Calculated properties

## diarsenic triselenide (401) surface [C2/m, monoclinic]
r²SCAN+D4 results
surface energy: 0.19 J/m²

## NaS3Sb2TeTl [P-1, triclinic]
a learned potential, harmonic, on a structure that the potential relaxed and DFT didn't results
lowest optical phonon at Γ (negative if imaginary) by a learned potential: 12 cm⁻¹
highest phonon at Γ without the LO shift by a learned potential: 365 cm⁻¹
lowest phonon among the waves that double the cell (negative if imaginary) by a learned potential: 8 cm⁻¹
most imaginary phonon (negative, or 0 if there is none) by a learned potential: 0 cm⁻¹
top of the phonon spectrum by a learned potential: 369 cm⁻¹
mean phonon frequency by a learned potential: 133 cm⁻¹

## Mn4NbSbSnTi [P4/mmm, tetragonal]
r2SCAN results
bulk modulus: 106 GPa

## CuZnCoFeS4 [I-4]
r²SCAN+rVV10 results
calculated band gap: 0.14 eV